{"formula": "MoOCl₄(ads) → MoOCl₃(ads) + Cl(ads) on Mo(321) at a CO precoverage of 7.2 nm⁻²", "case": "slab area 1.11 × 10⁻¹⁴ cm² per cell", "xc": "rev-vdW-DF2", "remark": "the layer rearranges into a higher form than its reference, and a lower one may exist", "Mo-Cl distance in the transition state (breaking bond) [Å]": 2.92, "magnitude of the transition state's imaginary frequency (rigid slab) [cm-1]": 74, "net Bader charge on the adsorbate in the transition state [e]": -1.95, "zero-point correction to the forward barrier [eV]": -0.02}